When Ag₂HfBr₄Cl₂ (C2/m) is calculated with DFT (LDA) (remark: doubtful), the mean electron mass is 0.96 electron masses.

We ran r²SCAN-L on MgZnHg₂SeTe₃ (Pmm2) and found that its mean electron mass is 0.06 electron masses.

When In₂GeF₄ (I4/mmm) is calculated with DFT (LDA), the mean electron mass is 0.31 electron masses.

When KCdTlCl₆ (P312) is calculated with DFT (LDA) (remark: doubtful: it relaxed to a cell whose proportions differ from the given one's by over 8%), the mean electron mass is 0.60 electron masses.

We ran SCAN+rVV10 on AgNaSn₂Br₆ (R3) and found that its mean electron mass is 0.79 electron masses.

When Zr2TiS3H3Br3 (Cm) is calculated with DFT (LDA), the mean electron mass is 1.09 electron masses.

When Cs₂SrSnTe₄ (I-42m) is calculated with DFT (PBEsol), the mean electron mass is 0.40 electron masses.

We ran r²SCAN+D3(BJ) on Bi₄S₄I₃Cl (Cm) and found that its mean electron mass is 0.61 electron masses.

When Ac₄N₂TeSeI₂ (Cm) is calculated with DFT (r2SCAN), the mean electron mass is 0.39 electron masses.

We ran BLYP on Na₃AuTe₂ (R-3c) and found that its mean electron mass is 0.28 electron masses.

We ran DFT (PBEsol) on Y₂Ga₃N₅ (Imm2) and found that its mean electron mass is 0.91 electron masses.

We ran HLE17 on RbKCd₂Cl₄Br₂ (I4/mmm) and found that its mean electron mass is 0.28 electron masses.

We ran vdW-DF-cx on Ge₂TiF₈ (C2/m) (remark: doubtful) and found that its mean electron mass is 6.99 electron masses.

We ran DFT (r2SCAN) on Hg₂Cd₂SeTe₃ (Fmm2) (remark: doubtful: the gap is so narrow that the bands may be inverted) and found that its mean electron mass is 0.02 electron masses.

We ran r²SCAN+D4 on Mg₂CdI₆ (C2/m) and found that its mean electron mass is 0.81 electron masses.

We ran vdW-DF-cx on LiAgIn₂Se₃Te (P1) and found that its mean electron mass is 0.11 electron masses.